First-principles data

r2SCAN run on Mo2Al3 in I4/mmm, at 1.5 GPa finished: R at 589 nm = 55.19 %, refractive index n (λ = 589 nm) = 3.475, imaginary part of the refractive index at 589 nm = 3.315, refractive index n (λ = 193 nm) = 2.135, imaginary part of the refractive index at 193 nm = 2.903
PBEsol run on In3AlAs4 in Cm, P1 order with 46% unlike pairs finished: ΔE relative to the Cm configuration = -4.556 meV atom⁻¹